At the DFT-r2SCAN level, NaLiCO3 in P63/mmc (remark: doubtful: the cell and its end members may not have kept one structure) shows a ΔE_mix vs. P63/mmc Na2CO3 and P63/mmc Li2CO3 of 74.62 meV/atom.